DFT results

hydroxylated α-cristobalite SiO2(101) (single silanols, 4.9 OH/nm²), C atom (in C4H11N2, which has no bond to the surface; bonded to 2 N and C) of reacted N,N'-dimethylacetamidine (turned into C4H11N2 (with H from the slab, with no bond to the surface)), surface coverage 0.61 nm⁻² | PBEsol ΔSCF on r2SCAN+rVV10 geometries (remark: not checked against measurements; other products may be lower; less sure, as electrons probably drifted into a level that the hole pulls down) | core-level C 1s binding-energy shift (relative to C bonded to 2 N and C in gaseous HMe-amd) 1.61 eV
hydroxylated α-Al2O3(0001) (15.3 bridging OH/nm²), C atom (in C2H5Al; bonded to 2 H, C and Al) of the adsorbed product of the step O-H* + O-AlEt2* → (O)2AlEt* + C2H6 (earlier: AlEt3 monomer binds at O-H and loses Et as C2H6), surface coverage 0.73 nm⁻² | PBEsol ΔSCF on r2SCAN+rVV10 geometries (remark: not checked against measurements; the product may have lower forms) | C 1s binding energy minus that of C with bonds to 2 H, C and Al in triethylaluminium vapour -1.25 eV
Si(100)-(2×1), with one OH and one H on each dimer, and every OH on the same side of the row, C atom (in C2H6N; bonded to 3 H and N; one of 2 alike) of reacted Sn(NMe2)4 (split into C6H19N3Sn (with H from the slab, on Si) and C2H6N (on Si)), coverage 0.85 per nm² | HSE06 ΔSCF on r2SCAN+rVV10 geometries (remark: not checked against measurements; other products may be lower) | ΔBE(C 1s) relative to C bound to 3 H and N in TDMASn vapor -0.97 eV
bare monoclinic HfO2(001), C atom (in C2H5S; bonded to 3 H and C) of reacted EtSH (split into C2H5S (on Hf) and H (on O)), coverage 0.95 per nm² | HSE06 ΔSCF on r2SCAN+rVV10 geometries (remark: not checked against measurements; the surface is metastable, as it has a lower form; other products may be lower) | E_b(C 1s) − E_b(1s of C bonded to 3 H and C in gaseous EtSH) -0.70 eV
adsorbate-free Mo(110), C atom (bonded to O and Ru, and to 3 Mo of the surface; one of 3 alike) of intact adsorbed tricarbonyl(2,3-dimethylbutadiene)ruthenium, surface coverage 0.89 nm⁻² | RPBE ΔSCF on r2SCAN+rVV10 geometries (remark: not checked against measurements; at best metastable, as a reacted form is lower) | C 1s core-level shift (work function of the adsorbate-free surface added) with respect to C bound to O and Ru in gaseous Ru(dmbd)(CO)3 -3.48 eV
adsorbate-free Ir(111), C atom (in CH3; bonded to 3 H, and to Ir of the surface) of the adsorbed product of the step InMe3 → InMe2* + Me*, surface coverage 0.98 nm⁻² | PBEsol ΔSCF on r2SCAN+rVV10 geometries (remark: not checked against measurements; the product may have lower forms) | C 1s XPS chemical shift vs. gas-phase In(CH3)3 (C bonded to 3 H and In) after adding the surface's pre-adsorption work function -0.92 eV
adsorbate-free Ru(0001), C atom (in CH3; bonded to 3 H, and to 3 Ru of the surface; one of 2 alike) of reacted InMe3 (split into CH3In (on Ru) and 2 × CH3 (on Ru)), surface coverage 0.99 nm⁻² | RPBE ΔSCF on r2SCAN+rVV10 geometries (remark: not checked against measurements; other products may be lower) | C 1s XPS chemical shift vs. gas-phase In(CH3)3 (C bonded to 3 H and In) after adding the surface's pre-adsorption work function -0.23 eV